{"compound": "gaseous PH2Br⁻", "system": "doublet, anion of: bromophosphine", "method": "ωB97X-D3(BJ)", "Hirshfeld charge on the P atom [e]": -0.22, "Hirshfeld charge on each H atom [e]": -0.04, "Hirshfeld charge on the Br atom [e]": -0.69, "Hirshfeld spin population on the P atom": 0.73, "Hirshfeld spin population on each H atom": 0.02, "Hirshfeld spin population on the Br atom": 0.22}
{"compound": "polar orthorhombic ZrO2 (space group 29) with cation-site La at 12.5% and compensating O vacancies on 3.12% of the O sublattice", "system": "σ = 0, Zr28La4O62 SQS (one configuration), monodomain, direction 1 = longest axis, direction 3 = +P defined from the fluorite structure", "method": "r2SCAN+rVV10", "remark": "not checked against measurements; the polar phase is strongly distorted", "elastic constant C11 [GPa]": 301, "elastic constant C22 [GPa]": 373, "elastic constant C33 [GPa]": 362, "elastic constant C23 [GPa]": 136, "elastic constant C13 [GPa]": 101, "elastic constant C12 [GPa]": 123}
{"compound": "wurtzite ZnO", "system": "pair made of a copper substitutional on zinc and a vacancy on the zinc sublattice, charge 0, spin 3/2, about C1 symmetry, nucleus: O with 1 Cu at 1.94 Å and 3 Zn at 1.94 to 2.01 Å, 1.94 Å from the atom with the most spin", "method": "PBEsol on HSE06 geometries", "remark": "another electronic state than HSE06's; sensitive to the k-mesh", "isotropic ¹⁷O hyperfine coupling a [MHz]": -4.25, "axial ¹⁷O hyperfine coupling b (A∥ = a + 2b) [MHz]": 1.84, "net spin on the atom (in its Voronoi cell) [electrons]": 0.153}
{"compound": "amorphous In-Ga-Zn-O (In:Ga:Zn = 10:1:1)", "system": "O atom (bonded to 3 In and 1 Zn; 2.78 Å from the defect) at an O vacancy (charge +2; the missing O was bonded to 3 In and 1 Zn; nearest metals Zn at 2.1 Å, In at 2.2 Å, In at 2.3 Å, In at 2.3 Å and Ga at 3.4 Å)", "method": "LAK on r2SCAN geometries", "remark": "such values missed their lab check; a learned potential made the glass", "quadrupole coupling C_Q of ¹⁷O [MHz]": 3.22}
{"compound": "(110) surface of germanium with every outermost atom terminated by a single hydrogen atom", "system": "etch step (*Ge)(*GeH)2GeH + HF(g) + NH3(g) → (*Ge)(*GeH)2GeF + H2(g) + NH3(g) (HF replacing H, with NH3 as the proton's relay), 1.36 nm² surface cell", "method": "r2SCAN+rVV10", "lower bound on the transition state's imaginary frequency [cm-1]": 626}
{"compound": "orthorhombic platinum silicide PtSi", "space_group": "Pnma", "system": "free-standing 0.18 nm thick (010) film, 1 monolayer, 300 K, transport along [100]", "method": "RPBE on rescaled r2SCAN geometries", "remark": "not checked against measurements; as cut, the layer is separate chains rather than a bonded sheet; partly reconstructed from the ideal cut", "ballistic conductance per width (Fermi level shifted by -0.2 eV) [G₀/nm]": 1.42, "ballistic conductance per width (Fermi level shifted by -0.1 eV) [G₀/nm]": 0.916, "ballistic conductance per width (Fermi level shifted by +0.1 eV) [G₀/nm]": 0.457, "ballistic conductance per width (Fermi level shifted by +0.2 eV) [G₀/nm]": 0.736}
{"compound": "CuAu-I ordered In0.5Ga0.5As", "system": "arsenic-vacancy-assisted migration of arsenic-site phosphorus, an ordered alloy, path: the lowest for long-range travel within one plane, charge +1", "method": "hybrid DFT (HSE06)", "remark": "a rival form or path lies close; not checked against measurements", "migration volume (positive if pressure raises the barrier) [Å³]": 14.9, "slope of the migration barrier with tensile biaxial strain in the (001) plane [meV/%]": -132, "slope of the migration barrier with tensile strain under uniaxial stress along [100] of the tetragonal cell (minimum over orientations) [meV/%]": -80, "slope of the migration barrier with tensile strain under uniaxial stress along [100] of the tetragonal cell (maximum over orientations) [meV/%]": -49}
{"compound": "gaseous C2F5Cl⁺", "system": "doublet, cation of: chloropentafluoroethane", "method": "ωB97X-D3(BJ)", "zero-point energy [eV]": 0.732, "lowest harmonic wavenumber [cm-1]": 47, "highest harmonic wavenumber [cm-1]": 1477}
{"compound": "hexagonal Ru", "space_group": "P63/mmc", "system": "jump of one solute Zn atom into a neighboring Ru vacancy, d = 2.64 Å, Δ(x, y, z) = (0.33, 0.67, 0.5) in fractional coordinates", "method": "DFT (PBEsol)", "remark": "not checked against measurements", "energy barrier [eV]": 0.94}
{"compound": "pristine W(110)", "system": "reaction MoCp2H2 → MoH(C5H5)2* + H* (MoCp2H2 = bis(cyclopentadienyl)dihydridomolybdenum) at a full inhibitor layer of aniline (bound by aniline → C6H6N* + ½ H2; 2.0 per nm²), lateral cell area 1.48 nm², under 10 Pa of gas", "method": "transition-state theory on rev-vdW-DF2//r2SCAN+rVV10", "remark": "not checked against measurements; a spectator ligand has slipped on or left its metal; assumes that the H is carried off; from a constrained structure, not a true saddle; with estimated vibrations", "log10 of the net rate per site in s⁻¹, ignoring competing reactions (150 °C)": -3.2, "log10 of the net rate per site in s⁻¹, ignoring competing reactions (250 °C)": -2.0, "log10 of the net rate per site in s⁻¹, ignoring competing reactions (350 °C)": -1.8}
{"compound": "amorphous In-Ga-Zn-O (In:Ga:Zn = 1:1:4)", "system": "O atom (bonded to 2 Ga and 2 Zn; 3.79 Å from the defect) at interstitial H (charge +1; as a hydroxyl; nearest metals Zn at 2.3 Å, Ga at 2.4 Å, Ga at 2.7 Å, Zn at 2.8 Å and Zn at 3.2 Å)", "method": "DFT (r2SCAN)", "remark": "not checked against measurements; a learned potential made the glass; includes a lasting rearrangement of the glass; without the cell's charged background, about 0.2 eV higher per unit of positive charge; with the core hole its sign may differ", "initial-state O 1s binding-energy shift (relative to its element's mean in the defect-free film) [eV]": 0.41, "initial-state O 1s binding-energy shift (relative to the same atom without the defect) [eV]": -0.05}
{"compound": "gas-phase reaction BH2(SMe) → BH2 + SMe", "method": "a collision-limit estimate on ωB97M(2)//PBE0-D3(BJ)", "remark": "not checked against measurements", "log10 of an upper bound on the high-pressure rate constant in s⁻¹ (200 °C)": -33.6, "log10 of an upper bound on the high-pressure rate constant in s⁻¹ (300 °C)": -24.5, "log10 of an upper bound on the high-pressure rate constant in s⁻¹ (400 °C)": -18.2}